Simulation summary

According to r2SCAN+rVV10, F_S in wurtzite cadmium monosulfide has a F–Cd nearest-neighbour bond length for charge +1 of 2.35 Å, a magnitude of the F displacement from its lattice site for defect charge +1 of 0.44 Å, a F–Cd nearest-neighbour bond length for charge -1 of 2.23 Å and a magnitude of the F displacement from its lattice site for defect charge -1 of 1.37 Å.